| Formula | Symmetry | Theory | Remark | Calculated band gap [eV] |
|---|---|---|---|---|
| In2SbSe2 | R-3m | HSE06 | - | 0.57 |
| Zn4Se3F2 | I41/amd | HSE06 | - | 2.96 |
| Sc2O2Se | P-3m1 | HSE06 | - | 2.10 |
| NaCaSb | F-43m | HSE06 | - | 2.20 |
| PrOsSi | Pnma | r2SCAN | 4f levels left out | 0.00 |
| lithium niobite (LiNbO2) | R3m | HSE06 | - | 2.45 |
| Sr3GeO5 | Pa-3 | HSE06 | - | 5.27 |
| Dy3GaO6 | Cmc21 | HSE06 | 4f levels left out | 5.33 |